bare Cu(111) versus methylated amorphous SiO2 (a model of SiOCH), with 2.8 Si-CH3 and 1.4 OH per nm², initial uptake of Hf(NO3)4 with no inhibitor, precursor at 10 Pa by transition-state theory on optB88-vdW//r²SCAN+rVV10 (no better than guessing on published processes) (remark: r2SCAN+rVV10 missed its lab check on sticking probabilities; first steps on ideal surfaces, not a film's selectivity; one patch of a glass that a learned potential made; the slab may have a lower form; this approach missed its lab check on selectivity; uptake on Cu(111) may be too high; uptake on SiOCH may be too high) -> log10 of the relative uptake rate on Cu(111) versus SiOCH at 150 °C 0.0, log10 of the relative uptake rate on Cu(111) versus SiOCH at 250 °C 0.5, log10 of the relative uptake rate on Cu(111) versus SiOCH at 350 °C 1.3